DFT results

GB diffusion of S in fcc Ag, Σ9 (221)[1-10] symmetric tilt boundary; RPBE (remark: the same calculation in r2SCAN missed its lab check); diffusion barrier of the S_AgV_Ag pair along [1-10]: 0.21 eV; diffusion barrier of the S_AgV_Ag pair along [11-4]: 0.55 eV; sulfur interstitial or interstitialcy migration barrier in the [1-10] direction: 0.32 eV